Calculated properties

| Crystal | Space group | Theory | Atomic volume [Å^3/atom] |
|---|---|---|---|
| LiAlI4 | I-4, tetragonal | WC | 39.9 |